Crystal  Space group  Case  Theory  Remark  Result  lab value
In3Al2N2P3  R3m  ε = +2.4% along [1-100], all other strain components zero  PET-OMAD-S (machine-learned potential)  -  E(ε) − E(0) 4.985 meV per atom; uniaxial normal stress (compression negative) 3.426 GPa  -
HfZr3B4  Cm  -  r2SCAN meta-GGA  -  V/N 13.4 Å³/atom  -
Ti3Sn  Pmmn  using the Ti3Al cell parameters  r2SCAN meta-GGA  -  electrical resistivity at 300 K 95.1 uOhm cm  -
HfNi3  Pm-3m  using the HfIr3 cell parameters  optB88-vdW  without LO-TO splitting  highest phonon wavenumber at q = 0 (without LO–TO splitting) 122 1/cm  -
La3YO4F4  I4mm  -  r2SCAN meta-GGA  -  V/N 15.4 Å³/atom  -
VTi2SiC4  P3m1  ε = -1.5% along [11-20], all other strain components zero  r2SCAN meta-GGA  -  N(E) within ~0.2 eV of E_F 0.319 states/eV per atom; E(ε) − E(0) 2.696 meV per atom; uniaxial normal stress (compression negative) -4.920 GPa  -
zinc-blende NiN  -  using the MnN cell parameters  r2SCAN meta-GGA  -  N(E) within ~0.2 eV of E_F 0.837 states/eV per atom; mean carrier speed at the Fermi energy 5.230 10⁵ m/s; maximum spin magnetic moment on a single atom 0.004 Bohr magnetons  -
PbSiGe6  I-4  -  PET-OMAD-S (machine-learned potential)  -  frequency of the lowest Γ-point optical mode (negative values denote imaginary frequencies) 52.60 1/cm  -
RuCoNi2Si8  P4/mmm  -  GGA-PBEsol  -  formation energy per atom -0.49 eV atom⁻¹  -
TaNb5N6  P-6m2  -  HSE06 hybrid DFT  -  calculated energy gap 0.00 eV  -
PdIn  R-3m  -  WC  -  N(E) within ~0.4 eV of E_F 0.357 states/eV per atom  -
BeGaB  F-43m  -  r2SCAN meta-GGA  -  V/N 10.3 Å³/atom  -
B5N3As2  Imm2  -  PET-MAD-S 1.6 (machine-learned potential)  -  compression modulus 205 GPa  -
Sn7C  P-43m  -  r2SCAN meta-GGA  -  calculated density 5.884 g cm⁻³; average distance from each atom to its closest neighbor 2.507 Å; lattice parameter a 6.196 Å; average distance d_avg from C to the 4 nearest atoms 2.315 Å; average distance d_avg from Sn to the 4 nearest atoms 2.754 Å  -
ScInN2  Pmmn  uniaxial strain ε = -2% along [001]  r2SCAN meta-GGA  without LO-TO splitting  highest phonon wavenumber at q = 0 (without LO–TO splitting) 602 1/cm  -
WO3  Pm-3m  +1.2% biaxial strain in the (111) plane  DD-PBE0  -  calculated lowest direct bandgap 2.480 eV  unstrained WO3 (P21/c): smallest direct gap 3.5 eV (direct optical gap, photoelectrochemical)
Zn4SeS2Te  Pmm2  -  r2SCAN meta-GGA  doubtful: it includes the strain energy of another functional's geometry  Zn4Se3Te–Zn4S3Te mixing energy (Pmm2 endmembers as reference) 5.849 meV per atom  -
InAlN2  P3m1  -1% (11-20) biaxial strain  DFT-LDA  -  calculated lowest direct bandgap 1.022 eV  Al0.5In0.5N (alloy, wurtzite, P63mc): optical gap 2.56 eV (film, sputtered on sapphire, degenerate n-type 10^20-10^21 cm-3, Burstein-Moss shifted)
CuRhS2  R-3m  -  optB88-vdW  -  formation energy per atom -0.54 eV atom⁻¹  -
ScSbSeTe2  C2/m  -  r2SCAN+D3(BJ)  -  lattice parameter a 20.17 Å; unit-cell parameter b 4.045 Å; cell parameter along the c axis 7.398 Å; calculated density 5.536 g cm⁻³; average distance from each atom to its closest neighbor 2.763 Å; β angle of the conventional unit cell 95.29 °  -
TiPtS3Se  P3m1  -  rVV10  without LO-TO splitting  highest phonon wavenumber at q = 0 (without LO–TO splitting) 347 1/cm  -
Cu2HgSnSe2Te2  Fmm2  uniaxial strain ε = -0.5% along [010]  GGA-PBEsol  -  V/N 26.7 Å³/atom  -
Hf2InC MAX phase  P63/mmc  at 12 GPa  r2SCAN meta-GGA  -  V/N 16.3 Å³/atom  -
Li2TeIBr5  Cm  +2% uniaxial strain along [100], other dimensions held  rVV10  -  calculated energy gap 1.77 eV  -
LiSr2AgO4  P4/mmm  -  r2SCAN+D4  without LO-TO splitting  highest phonon wavenumber at q = 0 (without LO–TO splitting) 589 1/cm  -
TiNbMoCu  F-43m  -0.5% (001) biaxial strain  r2SCAN+SOC  -  V/N 15.5 Å³/atom  -
ScCu5  P6/mmm  -  SevenNet-0 (machine-learned potential)  -  V/N 14.1 Å³/atom  -
RuRh3Pt4  P4/mmm  -  PET-OMAD-S (machine-learned potential)  doubtful: the cell is unstable against strain in DFT  C11 240.9 GPa; C12 356.7 GPa; C13 182.3 GPa; C33 549.8 GPa; C44 169.1 GPa  -
Ir3Ni  P-6m2  -  TM  -  calculated energy gap 0.00 eV  -
half-Heusler YNiSb  -  -3.6% (001) biaxial strain  GW (G0W0@PBE)  -  calculated energy gap 0.79 eV  -
Ti6C  Cmmm  -  PBEsol+U  -  calculated energy gap 0.00 eV  -
Nb3ReS8  R3m  -  r2SCAN+D3(BJ)  -  calculated density 5.336 g cm⁻³; average distance from each atom to its closest neighbor 2.416 Å; lattice parameter a 6.550 Å; cell parameter along the c axis 18.12 Å; average distance from the Re site to its 6 nearest neighbors 2.403 Å  -